## MnFeAu4Zn2 (P4/mmm)
PET-OMat-S (machine-learned potential) results
Voigt–Reuss–Hill shear modulus: 20.36 GPa
polycrystalline Young's modulus (Hill): 57.78 GPa
elastic tensor component C11: 176.2 GPa
elastic tensor component C12: 63.91 GPa
elastic tensor component C13: 117.6 GPa
elastic tensor component C33: 121.1 GPa

## tetragonal PbGeP2 (I-42d, #122)
MS1 results
optical absorption threshold at 10 per micron: 1.278 eV
589 nm reflectivity: 53.60 %
optical constant n at 589 nm: 4.623
extinction coefficient at 589 nm: 2.870
optical constant n at 193 nm: 0.991
extinction coefficient at 193 nm: 2.309

## tetragonal Mn-Ni-In compound Mn2NiIn3 (P4/mmm, #123)
BLYP results
mean density of states in a window of roughly ±0.2 eV centred on E_F: 0.632 states/eV per atom
spin polarisation of the electronic states near the Fermi level: -16.19 %
largest local magnetic moment (spin contribution): 3.070 μB

## BaLuCuCoO5 (P4mm)
PBEsol+SOC results
mean density of states in a window of roughly ±0.2 eV centred on E_F: 0.695 states/eV per atom
largest local magnetic moment (spin contribution): 2.262 μB
maximum magnitude of the site-projected orbital moment: 0.183 μB

## rhombohedral iron manganese titanium oxide FeMn2TiO6 (R3, #146)
OFR2 results
remark: doubtful: it includes the strain energy of another functional's geometry
formation enthalpy: -2.1 eV/atom

## orthorhombic Be2HgSSe2 (Cmc2_1, #36)
HSE06 results
theoretical density: 5.851 g/cc
mean nearest-neighbour distance: 2.220 angstrom
a-axis length: 11.25 angstrom
b-axis lattice constant: 6.600 angstrom
lattice parameter c: 6.248 angstrom
average Be-site bond length (4 nearest neighbors): 2.210 angstrom

## tetragonal SrCuSF (P4/nmm, #129), -3.6% uniaxial strain along [001], other dimensions held
PBEsol results
optical absorption threshold at 10 per micron: 2.848 eV
589 nm reflectivity: 22.45 %
optical constant n at 589 nm: 2.798
extinction coefficient at 589 nm: 0.087
optical constant n at 193 nm: 2.159
extinction coefficient at 193 nm: 0.854

## tetragonal Li5PTe (P4/mmm, #123)
PBEsol+D3(BJ) results
computed bandgap energy: 0.8 eV